{"compound": "TiCs₂Br₅I", "space_group": "I4mm, #107", "system": "+1% biaxial strain in the (110) plane", "method": "DFT-PBEsol", "remark": "doubtful", "mean electronic dielectric constant ε∞": 4.387, "directionally averaged long-wavelength refractive index": 2.095}
{"compound": "Al₃Ga₂As₄P", "space_group": "R3m, #160", "method": "DFT-PBEsol", "remark": "doubtful", "mean electronic dielectric constant ε∞": 10.69, "average lattice thermal conductivity at 300 K [W/m-K]": 27.51, "κph(300 K) perpendicular to the c axis [W/m-K]": 32.89, "κL along the c axis at 300 K [W/m-K]": 16.75, "orientation-averaged phonon thermal conductivity at 300 K for isotopically pure material [W/m-K]": 27.75, "directionally averaged long-wavelength refractive index": 3.270}